First-principles data

[r2SCAN+DMFT at 600 K with a fixed double counting] orthorhombic Al5Mn6Ti (Immm, No. 71): relative DMFT spectral weight of the magnetic ions at the poorer gap edge (taken as 0 for no gap or a gap set by a wide band) = 0.00 %, site-averaged persistent magnetic moment μ_Mn in DMFT = 1.98 Bohr magnetons
[PBEsol+DMFT at 600 K with a fixed double counting] Pd3S (Cmcm): relative DMFT spectral weight of the magnetic ions at the poorer gap edge (taken as 0 for no gap or a gap set by a wide band) = 0.00 %
[PBEsol+DMFT at 600 K with a fixed double counting] AlC2Cr3 MAX phase, double counting: fixed, bands: pbesol, kelvin: 600: relative DMFT spectral weight of the magnetic ions at the poorer gap edge (taken as 0 for no gap or a gap set by a wide band) = 0.00 %
[PBEsol+DMFT at 600 K] Li4ZrNbTe2O12 (P1): relative DMFT spectral weight of the magnetic ions at the poorer gap edge (taken as 0 for no gap or a gap set by a wide band) = 0.00 %